With r2SCAN+rVV10, we obtain for the reaction I* + H* → HI(g) (recombinative desorption) at two bonded surface atoms (Si-I and Si-H) on Si(110) with H termination away from the reaction site (1.25 nm² supercell) (remark: this method missed its lab check on barriers) an activation barrier of 2.98 eV.